Computed values

Compound & Symmetry & System & Functional & Remark & Result \\
\hline
Bi$_{4}$La$_{2}$O$_{9}$ & C2 & (100) surface plane & HSE06, as a correction to r2SCAN+rVV10 & the crystal distorts in a learned potential & HSE06 E$_{vac}$ − E$_{VBM}$ at the most stable surface 4.61 eV; EA (HSE06) 2.15 eV \\
HgAgTeI & P2$_{1}$2$_{1}$2$_{1}$ & hydrogen interstitial defect (H$_{i}$) & r2SCAN+rVV10, against HSE06's band edges & - & defect donor level below the conduction band edge 0.92 eV; acceptor ionization energy ΔE$_{A}$ from the valence band edge 1.11 eV; depth of the defect's deepest level from the nearer band edge 0.92 eV \\
farringtonite Mg$_{3}$P$_{2}$O$_{8}$ & P2$_{1}$/c & - & HSE06 & - & computed energy band gap 7.12 eV \\
PaCu$_{2}$RbS$_{4}$ & C2/m & - & HSE06 & - & computed energy band gap 1.90 eV \\
Cu7Se4 & I41 & - & r2SCAN & - & ρ 6.49 g/cm3; energy relative to competing phases 33 meV/atom; cohesive energy per atom 3.54 eV/atom; DOS at the Fermi level 0.31 per eV per atom \\
GaAc$_{2}$N$_{3}$ & Cmc2$_{1}$ & - & r2SCAN+rVV10 & - & ρ 8.87 g/cm3; energy relative to competing phases 104 meV/atom; cohesive energy per atom 5.30 eV/atom \\
thortveitite-type In$_{2}$Si$_{2}$O$_{7}$ & - & - & HSE06 & - & computed energy band gap 4.72 eV \\
In$_{3}$IrRh$_{2}$ & Immm & - & r2SCAN & - & magnetization M 0.00 μ_B/atom \\